First-principles data

[Fe(C4H4O5)(H2O)4]⁺ dissolved in water, octahedral, sextet, ligand bound by 1 alcohol O and 1 carboxyl O, protonated at carboxyl O; ligand, in any protonation state: L-malate | ωB97M-V/SMD//B3LYP-D4 with no outer waters | intrinsic atomic orbital charge on Fe 1.87 e | intrinsic atomic orbital charge on the L-malate ligand -1.27 e | mean intrinsic atomic orbital charge per water ligand 0.10 e | intrinsic atomic orbital charge on the most positive H 0.445 e | spin population on Fe 4.27
[Fe(C2H4NO2)(H2O)4]⁺ dissolved in water, octahedral, quintet, ligand bound by 1 amine N and 1 carboxyl O; ligand, in any protonation state: glycinate | ωB97M-V/SMD//B3LYP-D4 with no outer waters | intrinsic atomic orbital charge on Fe 1.41 e | intrinsic atomic orbital charge on the glycinate ligand -0.75 e | mean intrinsic atomic orbital charge per water ligand 0.08 e | intrinsic atomic orbital charge on the most positive H 0.433 e | spin population on Fe 3.78
[Fe(C2H8NO)2(OH)2(H2O)2]³⁺ dissolved in water, octahedral, sextet, ligand bound by 2 alcohol OH, protonated at amine N ×2 and coordinated alcohol O ×2; ligand, in any protonation state: ethanolamine | ωB97M-V/SMD//B3LYP-D4 with no outer waters | intrinsic atomic orbital charge on Fe 1.89 e | mean intrinsic atomic orbital charge per ethanolamine ligand 1.01 e | mean intrinsic atomic orbital charge per hydroxide ligand -0.57 e | mean intrinsic atomic orbital charge per water ligand 0.11 e | intrinsic atomic orbital charge on the most positive H 0.444 e | spin population on Fe 4.30
[Fe(NH2OH)(H2O)5]³⁺ dissolved in water, octahedral, sextet, ligand bound by 1 O on N, protonated at amine N; ligand, in any protonation state: hydroxylamine | ωB97M-V/SMD//B3LYP-D4 with no outer waters | intrinsic atomic orbital charge on Fe 1.95 e | intrinsic atomic orbital charge on the NH2OH ligand 0.32 e | mean intrinsic atomic orbital charge per water ligand 0.15 e | intrinsic atomic orbital charge on the most positive H 0.455 e | spin population on Fe 4.35
[Fe(CN)5(H2O)]²⁻(aq), octahedral, doublet, ligand bound by 5 C; ligand, in any protonation state: cyanide | ωB97M-V/SMD//B3LYP-D4 with no outer waters | intrinsic atomic orbital charge on Fe 1.01 e | mean intrinsic atomic orbital charge per CN ligand -0.64 e | intrinsic atomic orbital charge on the water ligand 0.18 e | intrinsic atomic orbital charge on the most positive H 0.442 e | spin population on Fe 1.09
[Fe(C3H7NO2)(OH)(H2O)4]²⁺(aq), octahedral, sextet, ligand bound by 1 carboxyl O, protonated at amine N; ligand, in any protonation state: L-alaninate | ωB97M-V/SMD//B3LYP-D4 with no outer waters | intrinsic atomic orbital charge on Fe 1.91 e | intrinsic atomic orbital charge on the L-alaninate ligand 0.27 e | mean intrinsic atomic orbital charge per water ligand 0.10 e | intrinsic atomic orbital charge on the hydroxide ligand -0.57 e | intrinsic atomic orbital charge on the most positive H 0.444 e | spin population on Fe 4.31